DFT (r2SCAN) run on HfZn (space group Pm-3m) finished: rigidity modulus = 55.1 GPa, elastic modulus = 144 GPa, Poisson coefficient = 0.31, ρ_calc = 11.5 g/cm³, inverse volume compressibility = 126 GPa, elastic anisotropy (universal index) = 2.0
DFT (r2SCAN) run on Sr2PdSn (space group Amm2) finished: rigidity modulus = 11.7 GPa, elastic modulus = 31.6 GPa, Poisson coefficient = 0.35, ρ_calc = 5.16 g/cm³, inverse volume compressibility = 34.8 GPa, elastic anisotropy (universal index) = 1.0
DFT (r2SCAN) run on hexagonal CaNiCu4 (space group P-6m2, no. 187) finished: rigidity modulus = 51.5 GPa, elastic modulus = 134 GPa, Poisson coefficient = 0.30, ρ_calc = 6.81 g/cm³, inverse volume compressibility = 112 GPa, elastic anisotropy (universal index) = 0.10
DFT (r2SCAN) run on La3PdAg2 (space group Cmmm) finished: rigidity modulus = 14.7 GPa, elastic modulus = 40.8 GPa, Poisson coefficient = 0.39, ρ_calc = 7.70 g/cm³, inverse volume compressibility = 60.4 GPa, elastic anisotropy (universal index) = 0.11
DFT (r2SCAN) run on Sc3ZrN3 (space group I-43m) finished: rigidity modulus = 115 GPa, elastic modulus = 279 GPa, Poisson coefficient = 0.22, ρ_calc = 4.76 g/cm³, inverse volume compressibility = 165 GPa, elastic anisotropy (universal index) = 0.11
DFT (r2SCAN) run on Pt5TlAs (space group P4/mmm) finished: rigidity modulus = 53.3 GPa, elastic modulus = 147 GPa, Poisson coefficient = 0.38, ρ_calc = 17.8 g/cm³, inverse volume compressibility = 201 GPa, elastic anisotropy (universal index) = 0.71
r²SCAN+rVV10 run on rhombohedral Te (space group R-3, no. 148) finished: rigidity modulus = 14.6 GPa, elastic modulus = 35.6 GPa, Poisson coefficient = 0.22, ρ_calc = 6.12 g/cm³, inverse volume compressibility = 18.9 GPa, elastic anisotropy (universal index) = 2.3 [measured: Te (P3121): shear modulus = 16.7 GPa (polycrystal, 298 K), bulk modulus = 23 GPa (298 K); Te (hexagonal, P3121): Young's modulus = 40 GPa, Poisson's ratio = 0.33; Te (hexagonal-rhombohedral, P3121): density = 6.24 g/cm³ (293 K)]
DFT (r2SCAN) run on monoclinic SrGaTaO5 (space group C2/c, no. 15) finished: rigidity modulus = 51.2 GPa, elastic modulus = 134 GPa, Poisson coefficient = 0.31, ρ_calc = 6.36 g/cm³, inverse volume compressibility = 111 GPa, elastic anisotropy (universal index) = 3.9
DFT (r2SCAN) run on rhombohedral La12Co7Al (space group R-3, no. 148) finished: rigidity modulus = 11.0 GPa, elastic modulus = 29.2 GPa, Poisson coefficient = 0.32, ρ_calc = 6.33 g/cm³, inverse volume compressibility = 27.6 GPa, elastic anisotropy (universal index) = 3.1
DFT (r2SCAN) run on cubic Pt7Au (space group Fm-3m, no. 225) finished: rigidity modulus = 53.5 GPa, elastic modulus = 150 GPa, Poisson coefficient = 0.40, ρ_calc = 20.9 g/cm³, inverse volume compressibility = 256 GPa, elastic anisotropy (universal index) = 0.75
DFT (r2SCAN) run on orthorhombic Sc6Mg5Al (space group Cmmm, no. 65) finished: rigidity modulus = 36.0 GPa, elastic modulus = 89.0 GPa, Poisson coefficient = 0.24, ρ_calc = 2.58 g/cm³, inverse volume compressibility = 56.1 GPa, elastic anisotropy (universal index) = 3.2
DFT (r2SCAN) run on monoclinic MnPdRhSe4 (space group Cm, no. 8) finished: rigidity modulus = 27.9 GPa, elastic modulus = 73.4 GPa, Poisson coefficient = 0.32, ρ_calc = 6.90 g/cm³, inverse volume compressibility = 64.3 GPa, elastic anisotropy (universal index) = 0.36